- InGa$_{5}$As$_{6}$ (space group P31m): HSE computed band gap 1.1 eV
- BaTaO$_{3}$ (space group Pm-3m): r²SCAN bulk modulus 196 GPa
- La4Ti3O12 (space group R-3): GGA-PBEsol (remark: without LO-TO splitting) top optical phonon 747 cm⁻¹
- rubidium bisulfide (space group P2$_{1}$/m), +0.75% (010) biaxial strain: PET-MAD-S 1.6 (machine-learned potential) volume 26 Å³ per atom